Computed values

Calculations on Rb₂NaCoH₆ (P3̄m1, no. 164) with r2SCAN yield a cell volume per atom of 16 A^3/atom.
Calculations on zinc telluride (P4₂/mnm, no. 136) (applied [110]–[001] shear of +4.5%) with Stillinger-Weber (force field) yield a strain energy of 4.005 meV/atom and a shearing stress (τ) of 0.906 GPa.
With rev-vdW-DF2, we obtain for HfTaSnTe₆ (P3m1, no. 156) (uniaxially strained by -3% along [11̄00]) a cell volume per atom of 29 A^3/atom.
With HSE06, we obtain for BeZnGe2As4 (I-42m) a computed E_g (direct) of 0.745 eV.
Calculations on Sc₃ZrPt₂ (P4/mmm, no. 123) with WC yield a computed VBM–CBM gap of 0.0 eV.
Calculations on BaCaPb (P4/nmm, no. 129) with PET-OMat-S (machine-learned potential) yield a bulk elastic modulus of 24 GPa.
With r2SCAN, we obtain for Mg4Zn3O7 (R3m) an orientationally averaged effective hole mass (harmonic average) of 1.256 m_0 and an E − E(R3̄m order, 14% unlike pairs) of -0.965 meV/atom.
Calculations on Sr₂Pt₃AuGa₄ (P4̄m2, no. 115) ((001) in-plane biaxial strain of -1%) with r2SCAN yield an a-axis lattice constant of 4.434 Å, a cell length c of 10.23 Å, a D_calc of 10.20 g/cm3, a mean distance to the closest neighbouring atom of 2.711 Å, a shortest Pt–X distance (X in the first shell) of 2.522 Å and a distance from platinum to the furthest atom in its first coordination sphere of 2.572 Å.